According to DD-PBE0 on HSE06 geometries, a pair made of a Te-on-As substitution and Ga on the As site (Te_As–Ga_As) in zinc blende GaAs (net charge 0, electron spin 1/2, roughly Cs local symmetry) has a net spin on all the As atoms of 0.37 electrons, a net spin on all the Ga atoms of 0.59 electrons and a net spin on all the Te atoms of 0.04 electrons.